Computed values

formula & symmetry & system & method & remark & average electron effective mass [m0] \\
\hline
scheelite-type CaMoO4 & I41/a & - & HISS & - & 2.62 \\
magnesium lanthanum hafnium oxide (MgLa$_{2}$HfO$_{6}$) & R$\bar{3}$ & - & PBEsol & doubtful: two programs disagree under PBEsol & 2.19 \\
hafnium platinum sulfide (Hf$_{2}$PtS$_{6}$) & C2/m & P = 6 GPa & optB88-vdW & doubtful & 0.42 \\
Al$_{4}$InPAs$_{4}$ & R3m & - & LDA & - & 0.34 \\
Sr3WO6 & Fm-3m & - & r2SCAN & - & 0.81 \\
Si$_{2}$CN$_{4}$ & Aea2 & (010) plane strained biaxially by -4.5%, remaining dimensions unchanged & WC & - & 0.72 \\
C$_{2}$H$_{6}$IAs & Pbca & - & r²SCAN+D3(BJ) & - & 1.22 \\
C$_{8}$H$_{12}$S$_{4}$ & P$\bar{1}$ & P = 1 GPa & LDA & - & 2.04 \\
GdYO4 & Cm & on the lattice of LuYO4 & PBEsol & doubtful & 3.05 \\
zinc indium sulfide (Zn$_{5}$In$_{2}$S$_{8}$) & I$\bar{4}$m2 & +1.6% strain applied along the [110] axis & PBEsol & - & 0.17 \\
PoBiBr & P3m1 & - & rev-vdW-DF2 & - & 0.11 \\
Cu$_{2}$B$_{2}$SSe$_{3}$ & P1 & - & r2SCAN & - & 0.43 \\